First-principles data

Formula, Symmetry, Functional, Remark, E_form [eV atom⁻¹]
quaternary Heusler MnCoNiSn, -, RPA@PBEsol, doubtful: it includes the strain energy of another functional's geometry, -0.20
ZnGeN2, "R3m, No. 160", MS2, doubtful: it includes the strain energy of another functional's geometry, 0.00
AgYPd2, "P4/mmm, No. 123", HSE06 hybrid DFT, -, -0.73
HfTa2C3, "Immm, No. 71", HSE06 hybrid DFT, -, -0.88
Mg2Sc6N, "Fm-3m, No. 225", mBEEF, -, -0.46
ZrSnPtS4Se2, "Cm, No. 8", rev-vdW-DF2, -, -0.82
GeAl2ZrO6, P-3m1, MACE-MPA-0 (machine-learned potential), doubtful: it relaxed to a cell whose proportions differ from the given one's by over 8%, -2.63
Pt5Ge, "C2/m, No. 12", r2SCAN meta-GGA, -, -0.13
NbSi, "Cmcm, No. 63", r²SCAN+rVV10, doubtful: it includes the strain energy of another functional's geometry, -0.61
Be2Zn2SeS3, "C2, No. 5", BEEF-vdW, -, -0.91
CaGaH5, "P2_1, No. 4", rVV10, doubtful: it includes the strain energy of another functional's geometry, -0.24
VRuNi, P-6m2, r2SCAN meta-GGA, -, -0.08